Computed values

HSE06+D3(BJ) gives rhombohedral Sb$_2$Se$_2$Te (space group No. 160) (+1% uniaxial strain along [0001]) a theoretical band gap E$_g$ of 0.49 eV.